Simulation summary

Compound & Theory & Remark & Result \\
\hline
a single Co adatom on one layer of pseudomorphic Ni on Cu(100) & transition-state theory on r²SCAN+rVV10 with PBEsol's prefactor & not checked against measurements; the added element's arrangement is assumed; the prefactor is assumed, and may be tenfold off & Γ$_{ex}$ per path for adatom exchange with a surface atom at 25 °C 0.20 s⁻¹; Γ$_{ex}$ per path for adatom exchange with a surface atom at 100 °C 96 s⁻¹; Γ$_{ex}$ per path for adatom exchange with a surface atom at 250 °C 110000 s⁻¹; Γ$_{ex}$ per path for adatom exchange with a surface atom at 400 °C 5.4e+06 s⁻¹ \\
isolated Ir adatom on Ir(111) with in-surface Pd at a concentration of 1/4 ML & transition-state theory on PBEsol with r²SCAN+rVV10's prefactor & not checked against measurements; the added element's arrangement is assumed; the prefactor is assumed, and may be tenfold off & Γ$_{ex}$ per path for adatom exchange with a surface atom at 25 °C 2.6e-16 s⁻¹; Γ$_{ex}$ per path for adatom exchange with a surface atom at 100 °C 1.1e-10 s⁻¹; Γ$_{ex}$ per path for adatom exchange with a surface atom at 250 °C 0.00031 s⁻¹; Γ$_{ex}$ per path for adatom exchange with a surface atom at 400 °C 1.1 s⁻¹ \\
individual Mo atom on the (111) surface of Au & transition-state theory on r²SCAN+rVV10 & this method missed its lab check on barriers; the prefactor is assumed, and may be tenfold off & Γ$_{ex}$ per path for adatom exchange with a surface atom at 25 °C 5.4 s⁻¹; Γ$_{ex}$ per path for adatom exchange with a surface atom at 100 °C 1100 s⁻¹; Γ$_{ex}$ per path for adatom exchange with a surface atom at 250 °C 480000 s⁻¹; Γ$_{ex}$ per path for adatom exchange with a surface atom at 400 °C 1.4e+07 s⁻¹ \\
single Ru adatom on Ni-substituted Ta(110) (Ni in 1/4 of the top layer) & transition-state theory on PBEsol & not checked against measurements; the added element's arrangement is assumed; the prefactor is assumed, and may be tenfold off & Γ$_{ex}$ per path for adatom exchange with a surface atom at 25 °C 4.4e+09 s⁻¹; Γ$_{ex}$ per path for adatom exchange with a surface atom at 100 °C 1.6e+10 s⁻¹; Γ$_{ex}$ per path for adatom exchange with a surface atom at 250 °C 7.3e+10 s⁻¹ \\